Computed values

| formula | system | functional | remark | intensity-weighted average harmonic wavenumber [cm⁻¹] |
|---|---|---|---|---|
| amorphous SiO2 with 4.1 OH per nm² | band of the rock of CH3 bonded to Si (mixed with the motion of the slab's own bonds; the 2nd highest in wavenumber of 3 such; 3 modes per cell) at the reacting site after the step O-H* + SiMe3(NC4H8) → O-SiMe2(NC4H8)* + CH4, 1.5 nm² cell | rev-vdW-DF2 | such values missed their lab check in r2SCAN+rVV10; one small patch, and a learned potential made the glass; the product may have lower forms | 727 |